Within r2SCAN, rhombohedral PdGa2O5 (space group R-3m) is found to have a density of 5.97 g/cc, a signed distance to the hull of all other phases (positive above) of 126 meV atom⁻¹ and a cohesion energy of 4.34 eV/atom.

a (11-26)-oriented rhombohedral Th4Ir7Cu surface (space group R-3m) was studied in r2SCAN, where its work function Φ equals 3.2 eV.